Simulation summary

LDA predicts that a Bi-on-Co substitution in CoNiO₂ [R3̄m] (1 in 7) has a density of states within about 0.4 eV of the Fermi energy of 0.731 states/eV per atom, a spin polarisation in the vicinity of the Fermi level of -5.72 %, a net spin magnetic moment per cell of 0.860 Bohr magnetons and a maximum local spin moment of 0.180 Bohr magnetons.

PBE+D3(BJ) predicts that an As-on-S substitution (next to 3 Ta) in WTaS₄ [P6̄m2] (1 in 16) has a density of states within about 0.4 eV of the Fermi energy of 0.366 states/eV per atom.

PBE+D3(BJ) gives P substituting for S in Hf2SSeTe2 [Cm] (1 in 6) a density of states within about 0.4 eV of the Fermi energy of 0.190 states/eV per atom.

r2SCAN predicts that an Al-on-Si substitution in tetragonal tungsten silicide (1 in 18) (remark: doubtful) has a density of states within about 0.4 eV of the Fermi energy of 0.146 states/eV per atom.

PBEsol predicts that RuWTa₂ [P4/mmm] has a density of states within about 0.4 eV of the Fermi energy of 0.539 states/eV per atom.

PBE predicts that an As-on-C substitution (site 5 of 5) in TaSi₄C₅ [P3m1] (1 in 20) has a density of states within about 0.4 eV of the Fermi energy of 0.193 states/eV per atom.

PBE gives HfScZr2Cu4Si8 [I4mm] a density of states within about 0.4 eV of the Fermi energy of 0.410 states/eV per atom and an E_mix (ref. HfZrCu₂Si₄ and ScZrCu₂Si₄, both P4mm) of 0.758 meV/atom.

BLYP gives a Te-on-Se substitution in pyrite-type palladium diselenide (1 in 16) a density of states within about 0.4 eV of the Fermi energy of 0.567 states/eV per atom.

r2SCAN gives a Mo-on-Fe substitution (site 2 of 2) in C14 Laves phase Fe₂Ti [P6₃/mmc] (12.5% Mo) (remark: doubtful: the average over energy may be far from the value at the Fermi level itself, and can even change the other way) a density of states within about 0.4 eV of the Fermi energy of 0.686 states/eV per atom.

r2SCAN gives a neutral N vacancy (next to 5 Mo and 1 Ru) in Mo2RuN3 [Cc] (36-atom cell) a density of states within about 0.4 eV of the Fermi energy of 0.466 states/eV per atom.

rSCAN gives Ta2Nb2MoWP6 [Amm2] a density of states within about 0.4 eV of the Fermi energy of 0.336 states/eV per atom.

MS2 predicts that a 2D form of GeIn₂Te₄ has a density of states within about 0.4 eV of the Fermi energy of 0.246 states/eV per atom.